crystal  case  functional  remark  theoretical tensile strength (peak normal stress) [GPa]
(20-21)[1-210] symmetric tilt grain boundary in hcp Ru  normal tensile loading at 0 K, zero lateral strain, bicrystal of 44 sites, 2.7 Å minimum width, 13 Å GB spacing, cutoff 450 eV  r²SCAN  not checked against measurements; usually a few % past an instability  36.2
substitutionally Mo-doped Σ5 (210)[001] symmetric tilt GB in fcc Cu  uniaxial tensile strain along the GB normal at 0 K with fixed transverse dimensions, one molybdenum atom per 0.14 nm² of GB, bicrystal of 30 sites, 3.6 Å wide at its narrowest, 12 Å between GBs  PBEsol  not checked against measurements; usually a few % past an instability  23.1